| crystal | symmetry | system | method | remark | E_f [eV] |
|---|---|---|---|---|---|
| Ba3 O9 Ti1 Zr2 | P-3m1 | neutral vacant O site (Va_O) (next to 2 Zr), 30-site supercell, all Δμ = 0 relative to the elemental phases | HSE | doubtful: it includes the strain energy of another functional's geometry | 6.71 |
| Si8Ge3Sn5 | P1 | neutral Ge vacancy (next to 1 Si and 3 Sn), 32-atom cell, from the pure elements | GGA-PBEsol | - | 1.52 |